{"compound": "amorphous InGaZnO₄ generated with a cooling rate of 270 K/ps", "system": "Ga atom (bonded to 4 O; 2.60 Å from the defect) at interstitial H (charge +1; as a hydroxyl; nearest metals Zn at 2.4 Å, In at 2.6 Å, Ga at 2.6 Å, In at 2.8 Å and In at 2.9 Å)", "method": "DFT-r2SCAN", "remark": "not checked against measurements; a learned potential made the glass; without the cell's charged background, about 0.2 eV higher per unit of positive charge; with the core hole its sign may differ", "initial-state ΔBE(Ga 1s) vs. the Ga mean in the defect-free film [eV]": 0.19, "initial-state Ga 1s core-level shift (CLS) from the same atom's binding energy in the pristine structure [eV]": 0.29}